crystal, symmetry, theory, result
ScAl₂Ge₂, P-3m1, r²SCAN, "unscreened Drude ħω_p 4.46 eV; minimum principal-axis bare plasma energy ħω_p,min 1.50 eV; lowest plasmon energy 15.84 eV; absorptance averaged over the solar spectrum in the opaque limit 47 %; luminous transmittance T_lum for a 10 nm thin film 24 %; width of the energy range where the principal components of Re ε differ in sign 0.42 eV"
Ag5AuTe3, C2/c, r²SCAN, per-atom electron population of the occupied Ag(4d) states 9.9; EF-referenced center of mass of the occupied Ag 4d partial DOS -4.80 eV; per-atom electron population of the occupied Au(5d) states 9.8; EF-referenced center of mass of the occupied Au 5d partial DOS -4.25 eV; per-atom electron population of the occupied Te(5s) states 1.9; EF-referenced center of mass of the occupied Te 5s partial DOS -12.05 eV
CuAuNb2S4, P-3m1, HSE, "calculated minimum vertical gap between the valence and conduction bands 1.26 eV; calculated Eg^SOC 0.30 eV; calculated direct gap Eg,dir with spin-orbit coupling included 1.27 eV"
AgCuO₂, Pmmm, r²SCAN, magnetic moment per atom 0.0 Bohr magnetons per atom
Fr2LiAcBr6, Fm-3m, HSE, "calculated minimum vertical gap between the valence and conduction bands 5.36 eV; calculated Eg^SOC 5.26 eV; calculated direct gap Eg,dir with spin-orbit coupling included 5.26 eV"
Hf₂MnSi₂, P4/mbm, r²SCAN, elastic tensor component C11 238 GPa; elastic tensor component C12 60.3 GPa; elastic tensor component C13 111 GPa; elastic tensor component C33 245 GPa; elastic tensor component C44 141 GPa; elastic tensor component C66 107 GPa
Ca₂Zn₂In, Cmmm, r²SCAN, unsigned quadrupole coupling constant (QCC) of Zn 18.9 MHz; position of the highest-frequency peak in the zinc NQR spectrum 5.49 MHz; EFG tensor eigenvalue Vzz for In 9.58 ×10²¹ V/m²; EFG asymmetry parameter η at the In site 0.91; unsigned quadrupole coupling constant (QCC) of In 179 MHz; position of the highest-frequency peak in the indium NQR spectrum 27.7 MHz
CaFeSiO₄·H₂O, Cc, r²SCAN+U shifted to the HSE06 gap, lowest photon energy with direct absorption coefficient α_dir ≥ 1 μm⁻¹ 4.29 eV; calculated absorption onset relative to the band gap 0.94 eV; lowest photon energy with direct absorption coefficient α_dir ≥ 10 μm⁻¹ 5.92 eV; direct optical absorption coefficient α at λ = 589 nm 0.00 per μm; photovoltaic efficiency limit of a 0.5 μm film from direct optical transitions 0.1 %
ScIr₃B₄, P6₃/m, r²SCAN, B–B nearest-neighbor distance 1.73 Å; NN Ir–B separation 2.15 Å; NN Sc–B separation 2.58 Å
LaPd₂ZnAl, P4/nmm, r²SCAN, EFG tensor eigenvalue Vzz for La 0.90 ×10²¹ V/m²; EFG asymmetry parameter η at the La site 0.00; unsigned quadrupole coupling constant (QCC) of La 4.49 MHz; position of the highest-frequency peak in the lanthanum NQR spectrum 0.962 MHz; EFG tensor eigenvalue Vzz for Zn 1.77 ×10²¹ V/m²; EFG asymmetry parameter η at the Zn site 0.00
Rb₃PrNd₂S₆, C2/m, r²SCAN+rVV10, average volume per atom 29 Å³/atom
C8H7N3OS, P21/c, r²SCAN+rVV10, per-atom electron population of the occupied N(2p) states 3.2; occupied N 2p band center relative to the valence band maximum -4.57 eV; per-atom electron population of the occupied S(3p) states 3.7; occupied S 3p band center relative to the valence band maximum -3.20 eV